Simulation summary

Q: What does ωB97M-V/C-PCM//B3LYP-D4 give for the aqueous oxidation of the Ge-H bond of GeH3-H by H2O2 (3 further explicit waters, etchant at 1 mol/L, one-step oxidation) (remark: this method missed its lab check)?
A: The G_rel of the reactant complex (RC) at 25 °C, with the infinitely separated reactants set to zero is 35.1 kJ mol⁻¹ and the G(product complex) − G(separated reactants) at 25 °C is -339.7 kJ mol⁻¹.

Task: estimate the GGA-PBEsol result for B1-phase GaN with Mg occupying 16.7% and Ti occupying 16.7% of cation sites (stress-free, Ga₃₂Mg₈Ti₈N₄₈ SQS supercell, one configuration) (remark: not checked against measurements).
Answer: cell length a 4.242 Å

Task: estimate the RPBE + transition-state theory with a kT/h prefactor result for an AsGaIn≡As• centre near the interface of Al₂O₃ on As-terminated In₀.₅Ga₀.₅As(001) (1.4 Å into the In0.5Ga0.5As from interface 2, the lower As-terminated (001) face of In0.5Ga0.5As against Al2O3, total charge 0, reaction: As-H → bare As + H in a nearby bond) (remark: one path at one site in one model; the bonds that change differ from those named; the reactants have a lower arrangement; not checked against measurements).
Answer: lg(k_f/s⁻¹), ZPE-corrected, at 125 °C 8.3 and lg(k_f/s⁻¹), ZPE-corrected, at 400 °C 10.4

Task: estimate the ωB97M-V//r²SCAN+rVV10 result for F/m-ZrO₂(-111) (bare surface) (adsorbate loading of 0.75 per nm²) (remark: not checked against measurements).
Answer: energy of adsorption, negative when adsorption is favorable -2.97 eV and E_ad referenced to 0.5 F₂ -2.15 eV

Q: What does RPBE//rev-vdW-DF2 give for the reaction CHCHC* → CHC* + CH* on Ni-terminated δ-Ni2Si(100) (axes b < a < c)?
A: The E_TS − E_IS, with the adsorbed reactant as initial state is 2.00 eV.

Task: estimate the r²SCAN result for a Zn atom (bonded to 3 O; to 4 O without the defect; 2.28 Å from the defect) at an O vacancy (charge 0; the missing O was bonded to 2 Ga and 2 Zn; nearest metals Ga at 1.4 Å, Zn at 1.6 Å, Zn at 2.3 Å, Ga at 2.4 Å and Zn at 3.5 Å) in InGaZnO₄ with an amorphous structure (remark: not checked against measurements; a learned potential made the glass; with the core hole its sign may differ).
Answer: initial-state zinc 1s core-electron binding energy minus its mean value in the film without defects 0.76 eV and initial-state chemical shift of the Zn 1s XPS binding energy from the same atom's defect-free value 0.82 eV

Task: estimate the harmonic transition-state theory on rev-vdW-DF2 result for the elementary step cyclo[C(CHCH₃)CHCHCHCHCH]* + O* -> cyclo[C(CHCH₂)CHCHCHCHCH]* + OH* on the Mo(321) surface (remark: this method missed its lab check on barriers).
Answer: log₁₀(k_1/s⁻¹), forward step, per site with θ = 1 for each adsorbed reactant, T = 200 °C 0.0, log₁₀(k_1/s⁻¹), forward step, per site with θ = 1 for each adsorbed reactant, T = 300 °C 2.1, log₁₀(k_1/s⁻¹), forward step, per site with θ = 1 for each adsorbed reactant, T = 400 °C 3.7 and log₁₀(k_−1/s⁻¹), reverse step, per site with θ = 1 for each reacting adsorbate, T = 300 °C 4.8

Task: estimate the CCSD(T)//ωB97X-D3(BJ) result for the gas-phase dissociation BMe(OiPr) → B(OiPr) + CH3 (remark: not checked against measurements).
Answer: bond cleavage energy at 0 K 2.28 eV

Q: What does RPBE ΔSCF on r²SCAN+rVV10 geometries give for a surface Ru atom (bonded to 9 Ru, and to Cl of the adsorbate; level with the adsorbate-free surface's top heavy atom; one of 4 alike) beside intact adsorbed WCl5 on bare (0001)-oriented ruthenium surface (coverage = 0.99/nm2) (remark: its lab check passed, but had no case like this; at best metastable, as a reacted form is lower)?
A: The ruthenium 3d5/2 electron binding energy below the Fermi level after calibration against a single experimental peak is 279.65 eV and the ΔE_B(Ru 3d5/2) relative to the substrate line is -0.34 eV.

Task: estimate the r²SCAN+rVV10 result for Pca2₁ Hf₀.₅Zr₀.₅O₂ with 25% Ce on the cation sites (fully relaxed, one Hf₁₂Zr₁₂Ce₈O₆₄ special quasirandom structure (SQS), single-domain, x_1 along the long axis and x_3 along P, with P referenced to fluorite) (remark: not checked against measurements).
Answer: piezoelectric tensor component e31 -0.71 C/m², piezoelectric tensor component e32 -1.20 C/m², piezoelectric tensor component e15 -0.07 C/m² and piezoelectric tensor component e24 0.71 C/m²

Task: estimate the r²SCAN+rVV10 result for an antipolar o-HfO₂ (100) film (Pbca, freestanding, 6 cation layers thick) (planes indexed using lattice constants 10.0, 5.2, 5.0 Å, surface oxygen replaced by NH, 1 on each face of the 26 Å² cell) (remark: not checked against measurements).
Answer: average bond length d_avg of surface O coordinated to 4 metal atoms 2.18 Å and Bader partial charge averaged over surface oxygen atoms bridging 4 cations -1.35 e

Q: What does r²SCAN-D4/SMD//B3LYP-D4 with no outer waters give for the aqueous conversion of [Ti(NO2)(OH)3(H2O)] (distorted octahedral, singlet, ligand bound by 2 O) to [TiO(NO2)(OH)(H2O)3] (octahedral, singlet, ligand bound by 1 O) (balanced by liquid water; ligand, in any protonation state: nitrite) (remark: not checked against measurements)?
A: The standard Gibbs free energy change at 25 °C is 28.1 kJ mol⁻¹.

Task: estimate the r²SCAN-D4//ωB97X-D3(BJ) result for the gas-phase dissociative electron attachment e⁻ + SiH2(NH2)2 → SiH2(NH2)⁻ + NH2 (remark: not checked against measurements).
Answer: thermochemical threshold E_th(0 K) 3.44 eV

Task: estimate the r²SCAN + spin-orbit coupling + Boltzmann transport with a constant mean free path result for ZrNi2Al5 (I4/mmm) (r2SCAN structure) (remark: the same calculation in r2SCAN missed its lab check; so anisotropic that a polycrystal's value can lie far from the mean).
Answer: 295 K ordinary Hall coeff. (low field, B along a, − for electrons, + for holes) 3.26 ×10⁻¹⁰ m³/C, low-field ordinary Hall coefficient R_H at 295 K for B ∥ c 1.03 ×10⁻¹⁰ m³/C and ordinary ⟨R_H⟩ (295 K, B → 0, orientation average) 2.52 ×10⁻¹⁰ m³/C

Task: estimate the PBE0-D3(BJ)//ωB97X-D3(BJ) result for the gas-phase dissociation Ru(C6H6)(cod) → Ru(C6H6) + cod (cod: 1,5-cyclooctadiene) (remark: not checked against measurements).
Answer: bond cleavage energy at 0 K 3.62 eV

Task: estimate the optB88-vdW//PBE0-D3(BJ) result for the gas-phase reaction CH3CHCHC(CH3)O → CH3C(O)CHCHCH2 + H (remark: not checked against measurements).
Answer: reaction enthalpy Δ_rH at T = 298 K 339.8 kJ mol⁻¹

Q: What does LAK give for orthorhombic NiHfSi (#62) (r2SCAN-relaxed structure, b < a < c)?
A: The v_F (Fermi-surface average) is 3.10 ×10⁵ m/s.

Task: estimate the harmonic transition-state theory on rev-vdW-DF2 result for CH₃C(CH)C(CH₂)CH₃(a) → CH₃C(C)C(CH₂)CH₃(a) + H(a) on the (110) face of CsCl-prototype RuSi terminated by both Ru and Si (remark: this method missed its lab check on barriers).
Answer: log10 of the forward rate coefficient in s⁻¹ at 200 °C 9.3, log10 of the forward rate coefficient in s⁻¹ at 300 °C 10.2, log10 of the forward rate coefficient in s⁻¹ at 400 °C 10.8 and log₁₀(k_−1/s⁻¹), reverse step, per site with θ = 1 for each reacting adsorbate, T = 300 °C 10.4

Q: What does r²SCAN+rVV10 give for one H2O molecule in amorphous Si₄₄O₆₆ (SiOₓ, x = 1.5) (guest stationary in the most stable position of one cell, its centre 2.79 Å from the nearest atom of the empty glass, nearest guest–host pair H–O at 2.07 Å) (remark: the glass is a bond-switching model)?
A: The harmonic vibrational frequency of the guest's highest mode with the glass atoms frozen is 3800 cm^-1, the harmonic wavenumber ν̃ of the 2nd highest guest mode in a rigid glass matrix is 3690 cm^-1, the 3rd highest harmonic vibrational wavenumber of the guest in the rigid glass is 1610 cm^-1, the 4th highest harmonic frequency of the guest (host atoms fixed) is 430 cm^-1, the 5th highest harmonic frequency of the guest (host atoms fixed) is 360 cm^-1 and the 6th highest harmonic frequency of the guest (host atoms fixed) is 290 cm^-1.

Task: estimate the PBE0-D3(BJ) result for the gas-phase reaction Al(CH3CH(CH2)CH3)2Br → AlH(CH3CH(CH2)CH3)Br + CH3C(CH2)CH3.
Answer: magnitude of the imaginary frequency at the transition state 629 cm^-1, C–H distance in the transition state, breaking bond 1.734 Å, Al–C distance in the transition state, breaking bond 2.078 Å and forming Al-H bond distance at the TS 1.66 Å

Q: What does HSE give for interstitial Ta in CaF2 (Fm-3m) (remark: this charge state isn't settled)?
A: The nearest-neighbour Ta–F distance, charge state +5 is 1.98 Å, the nearest-neighbour Ta–F distance, charge state +4 is 2.03 Å, the nearest-neighbour Ta–F distance, charge state +3 is 2.14 Å, the nearest-neighbour Ta–F distance, charge state +2 is 2.21 Å, the nearest-neighbour Ta–F distance, charge state +1 is 2.27 Å and the nearest-neighbour Ta–F distance, charge state 0 is 2.09 Å.

Task: estimate the transition-state theory on r²SCAN+rVV10 result for the reaction BCl3(g) + H* → BCl2* + HCl(g) (exchange with a surface group; the two bonds swap partners) at a surface Si atom at a step's edge on H-covered Si(001)-2×1 with unrebonded SB steps (4.73 nm² cell) (remark: not checked against measurements).
Answer: log10 r (r in s⁻¹ per free site), from the gas phase at 1 Torr and 400 °C -10.8, log10 r (r in s⁻¹ per free site), from the gas phase at 1 Torr and 600 °C -7.8, log10 r (r in s⁻¹ per free site), from the gas phase at 1 Torr and 800 °C -5.9, log10 r (r in s⁻¹ per free site), from the gas phase at 1 Torr and 1000 °C -4.5, lg(k/s⁻¹), adsorbed state → TS, at 400 °C -2.2 and lg(k/s⁻¹), adsorbed state → TS, at 600 °C 1.0

Task: estimate the RPBE//rev-vdW-DF2 result for CH₃NH* dissociation to CH₂NH* + H* on the HfN(100) surface exposing both Hf and N (remark: the program warned about an electronic state).
Answer: E_TS − E_IS, with the adsorbed reactant as initial state 0.83 eV

Task: estimate the r²SCAN+rVV10 result for a shorted capacitor of polar (Pca21) HfO2 (001) between Mo(110) electrodes (6 cation planes thick, bcc Mo strained to fit the film, abrupt single-domain model, polarization counted from cubic fluorite, at the interface that the polarization points away from) (remark: not checked against measurements).
Answer: areal density of O(film)–Mo(electrode) contacts 19.1 per nm², minimum distance between O in the film and Mo in the electrode 2.06 Å, average length of interfacial contacts between O atoms of the film and Mo atoms of the electrode 2.19 Å, areal density of Hf(film)–Mo(electrode) contacts 28.0 per nm², minimum distance between Hf in the film and Mo in the electrode 2.95 Å and average length of interfacial contacts between Hf atoms of the film and Mo atoms of the electrode 3.44 Å